Simulation summary

When an O atom (bonded to 3 In and 1 Ga; 3.25 Å from the defect) at an O vacancy holding one H (charge -1; as H on metal; the missing O was bonded to 1 In and 2 Ga; nearest metals Ga at 1.8 Å, Ga at 2.0 Å, In at 2.4 Å, Ga at 2.8 Å and In at 3.1 Å) in a-In-Ga-O (cation ratio In:Ga = 2:1) is calculated with HSE06 on r2SCAN geometries (remark: such values missed their lab check; a learned potential made the glass; it may ionize in a larger cell; metals trap two of the electrons, and in HSE06 such forms are almost never as stable as charge +1; the sign means little, as η is near 1), the C_Q(¹⁷O) is 1.66 MHz. When H atom transfer from adsorbed CH3N(CH3)CH2CHNCH2 to the Al-terminated NiAl(100) surface, leaving CH3N(CH3)CH2CHNCH* is calculated with rev-vdW-DF2 (remark: this method missed its lab check), the E_a from the adsorbed reactant is 0.40 eV. We ran RPBE on r2SCAN geometries on vacancy-mediated migration of Mn in platinum dialuminide (space group Fm-3m) (on Al's site, paired with a vacancy of Al) (remark: not checked against measurements) and found that its binding energy of the solute–vacancy pair (positive values mean binding) is -0.01 eV. We ran LAK on r2SCAN geometries on an O atom (neighbours Zn at 2.01 Å (which has 4 O), Zn at 2.03 Å (5 O), Zn at 2.04 Å (3 O), Zn at 2.05 Å (5 O); 3.37 Å from the defect) at an O vacancy with one H 2.4 Å away (charge -1; as H on metal; the missing O was bonded to 1 In and 2 Zn; the metals nearest to the vacant site are Zn at 1.5 Å, Zn at 1.6 Å, In at 2.4 Å, Zn at 2.8 Å and Zn at 2.9 Å) in amorphous mixed oxide of indium, gallium and zinc in the atomic proportions 5:1:6 (remark: such values missed their lab check; a learned potential made the glass; it may ionize in a larger cell; metals trap two of the electrons, and in HSE06 such forms are almost never as stable as charge +1) and found that its C_Q(¹⁷O) is -1.67 MHz and its quadrupolar asymmetry is 0.81. When an O atom (bonded to 1 In and 2 Ga; 2.65 Å from the defect) at interstitial H (charge +1; as a hydroxyl; nearest metals Ga at 2.2 Å, Ga at 2.4 Å, Zn at 2.5 Å, In at 3.0 Å and In at 3.0 Å) in amorphous mixed oxide of indium, gallium and zinc in the atomic proportions 3:2:1 is calculated with LAK on r2SCAN geometries (remark: such values missed their lab check; a learned potential made the glass), the C_Q(¹⁷O) is 5.89 MHz. When the nearest metal to an H on metal at an O vacancy holding one H (charge +1) in a-Ga-Zn-O (cation ratio Ga:Zn = 1:1) is calculated with DFT-r2SCAN (remark: such values missed their lab check; a learned potential made the glass; some sites include a lasting rearrangement of the glass), the mean absolute ⁶⁷Zn quadrupolar coupling constant C_Q over 10 sites where that atom is Zn is 21.8 MHz, the minimum magnitude of the ⁶⁷Zn quadrupolar coupling constant C_Q over 10 sites where that atom is Zn is 8.1 MHz, the largest absolute ⁶⁷Zn quadrupole coupling constant C_Q among 10 sites occupied by Zn is 50.3 MHz and the 1σ dispersion in the magnitude of C_Q (e²qQ/h) for ⁶⁷Zn over 10 zinc sites is 11.3 MHz. We ran DFT-PBEsol on Ca-doped Sr5Ti4O13 (Ruddlesden-Popper phase, 2 Sr replaced per 2 formula units) (lowest arrangement found, stress-free, space group Cc, the ideal Ruddlesden-Popper cell's axes a ≤ b) (remark: not checked against measurements) and found that its lattice parameter a is 3.889 Å, its cell length b is 3.889 Å, its lattice parameter c is 35.297 Å, its formula unit volume V_fu is 266.93 Å³, its mean octahedron–anion–octahedron bond angle is 170.3 degrees and its greatest deviation of any interaxial angle from 90° is 0.3 degrees. When the Ir(acac)3/N2H4 thermal ALD process for Ir on Ir(211) (doses: 10 Pa for 2 s then 100 Pa for 10 s, with 5 s purges, acac: acetylacetonate) is calculated with a mean-field microkinetic model on optB88-vdW//rev-vdW-DF2 (worse than guessing on published processes) (remark: this model missed its lab check; every site acts as a step edge in the model; the model has no sink for the precursor's carbon, so any that stays limits growth; no growth of Ir, with solid C favoured; that may be false, as this functional puts deposition too far uphill), the net Ir GPC at 100 °C is 0.00 atoms/nm² and the net Ir GPC at 200 °C is 0.046 atoms/nm².